First-principles data

zircon-type ScAsO$_{4}$, (110) facet, 4.8 Å thick layer | DFT-PBEsol | surface energy: 0.80 J/m2
InBi$_{2}$Te$_{4}$ (R-3m, no. 166) | rVV10 | density of states within about 0.4 eV of the Fermi level: 0.355 states/eV per atom
MnNiSTe (R3m, no. 160), atomically thin sheet, 1-layer-thick film | DFT-r2SCAN (remark: doubtful) | density of states within about 0.2 eV of the Fermi level: 0.385 states/eV per atom | spin polarisation near the Fermi level: 53.51 % | largest spin moment on one atom: 4.077 μB
CaZnGa$_{3}$, (100)-oriented film, ~8 Å thick | DFT-HSE06 (remark: doubtful) | density of states within about 0.2 eV of the Fermi level: 0.355 states/eV per atom
LaScNiS3 (P21/m), (010) surface, 9.3 Å film | HLE16 | electron affinity: 5.32 eV
LaRhPdSi$_{2}$ (I-4m2, no. 119) | DFT-PBEsol | formation energy: -1.00 eV/atom
K2CdP2O7 (C2/c), F substituting for O (site 3 of 4), 1 in 14 | DFT-r2SCAN | lattice constant a: 9.851 Å | lattice constant b: 5.733 Å | lattice constant c: 13.28 Å | mean distance from the doped site to its nearest neighbour: 1.591 Å | change in volume per atom: 7.360 %
Ta$_{5}$W$_{4}$Ru (P4/mmm, no. 123), (110) facet, 4.5 Å thick layer | DFT-PBEsol | surface energy: 3.10 J/m2
ScBi$_{3}$Sb$_{2}$Te$_{9}$ (P3m1, no. 156) | M08-HX | calculated widest gap near the Fermi level: 2.979 eV | calculated gap between filled and empty levels: 2.979 eV
InCrO3 (Pnma) | r2SCAN+rVV10 (remark: not the ground state) | volume: 10.4 Å³/atom
NbTe$_{3}$ (Cmcm, no. 63) | r2SCAN+D3(BJ) | density of states within about 0.2 eV of the Fermi level: 0.410 states/eV per atom
Ba$_{3}$InS$_{4}$Cl (I4/mcm, no. 140), neutral interstitial Li ($\mathrm{Li_{i}}$), 36-atom supercell, referenced to the pure elements | DFT-PBEsol | formation energy: 0.62 eV
VMo$_{4}$GeSi$_{2}$ (I4/mcm, no. 140), (101) facet, 10.8 Å thick layer | DFT-r2SCAN | surface energy: 2.24 J/m2
FePd$_{8}$ (I4/mmm, no. 139), (110) facet, 11.6 Å thick layer | r2SCAN+rVV10 | density of states within about 0.2 eV of the Fermi level: 0.860 states/eV per atom | spin polarisation near the Fermi level: -40.59 % | largest spin moment on one atom: 3.635 μB
Cs2KRhCl6 (Fm-3m), (110) surface, 14.9 Å film | DFT-r2SCAN | ionization potential: 5.67 eV
GaAl$_{2}$As$_{3}$ (Pmn2$_{1}$, no. 31), (100) facet, 4.0 Å thick layer | HISS | electron affinity: 3.48 eV
Pt$_{2}$NiSi$_{4}$ (R-3m, no. 166), (11-20) facet, 9.4 Å thick layer | mBEEF | density of states within about 0.2 eV of the Fermi level: 0.417 states/eV per atom
Y$_{3}$Co (Pnma, no. 62), (100) facet, 10.3 Å thick layer | DFT-r2SCAN | surface energy: 1.16 J/m2
filled skutterudite BaPt$_{4}$Ge$_{12}$ | HSE12s | density of states within about 0.4 eV of the Fermi level: 0.421 states/eV per atom
wurtzite-kesterite Ag$_{2}$ZnSiS$_{4}$, substitutional I impurity at the S site ($\mathrm{I_{S}}$) (site 4 of 4), 1 out of 16 | r2SCAN+rVV10 | net spin moment of the cell: 1 μB | largest spin moment on one atom: 0.264 μB
MoMnFeAl (F-43m), (110) surface, 4.1 Å film | DFT-r2SCAN (remark: doubtful) | density of states within about 0.2 eV of the Fermi level: 0.253 states/eV per atom | spin polarisation near the Fermi level: -1.85 % | largest spin moment on one atom: 3.510 μB
Hf$_{6}$CuZn$_{5}$ (C2/m, no. 12) | DFT-HSE06 | density of states within about 0.4 eV of the Fermi level: 0.465 states/eV per atom
SnHgS$_{2}$ (P-3m1, no. 164), (11-20) facet, 9.1 Å thick layer | PET-OMAD-S (machine-learned potential) | surface energy: 0.42 J/m2
La$_{4}$GeP$_{2}$ (Cmcm, no. 63) | HSEsol | calculated band gap: 0.00 eV
MgAg2Zn (Fm-3m), Cd substituting for Mg, 1 in 8 | DFT (LDA) (remark: doubtful: it includes the strain energy of another functional's geometry) | substitution energy: 0.66 eV
PbGe$_{2}$Si$_{5}$ (Fmm2, no. 42) | DFT-HSE06 | density: 4.518 g/cm³ | mean distance to the nearest neighbour: 2.402 Å | mean distance from Pb to its 4 nearest neighbours: 2.613 Å
CaIn2SnBi2 (Pmc21), (010) surface, 10.7 Å film | optB88-vdW | density of states within about 0.2 eV of the Fermi level: 0.364 states/eV per atom
CsAuSe$_{3}$ (C2/c, no. 15), (110) facet, 11.0 Å thick layer | DFT (LDA) | calculated smallest direct gap: 1.423 eV
Nb$_{4}$ZnAlC$_{2}$ (P-6m2, no. 187) | OFR2 | density of states within about 0.4 eV of the Fermi level: 0.445 states/eV per atom
MnCo (Pmma, no. 51) | DFT-r2SCAN | volume: 10.1 Å³/atom
Zn2Si2Bi3P (P1) | SG4 | volume: 26.6 Å³/atom
AgNO$_{3}$ (R-3c, no. 167), neutral N vacancy defect ($\mathrm{Vac_{N}}$), 30-atom supercell, referenced to the pure elements | DFT-HSE06 | formation energy: 2.57 eV